We ran r2SCAN meta-GGA on LiCrRu<sub>2</sub>(110) (Fm-3m) (8.2 Å film) (remark: doubtful) and found that its vacuum work function is 3.76 eV.
When the (11-20) surface of RuIr (R-3m) (8.1 Å film) is calculated with DFT-LDA, the vacuum work function is 4.94 eV.
When PtPdGeSi(010) (Pmc2<sub>1</sub>) (6.2 Å film) is calculated with GGA-PBE, the vacuum work function is 4.77 eV.
When MoGe<sub>2</sub>(010) (Pnma) (3.5 Å film) is calculated with GGA-PBEsol, the vacuum work function is 4.34 eV.
We ran GGA-PBEsol on Pd<sub>4</sub>S(001) (P-42<sub>1</sub>c) (8.3 Å film) and found that its vacuum work function is 4.82 eV.
When WNi(110) (P4/mmm) (3.7 Å film) is calculated with GGA-PBEsol, the vacuum work function is 4.49 eV.
We ran GGA-PBEsol on phosphorus on the selenium site in a sheet of ZrSe<sub>2</sub> (4.17% P) and found that its vacuum work function is 6.03 eV.
When a thin film exposing the (100) face of MnAlGe (about 10 Å thick) is calculated with r2SCAN meta-GGA, the vacuum work function is 4.59 eV.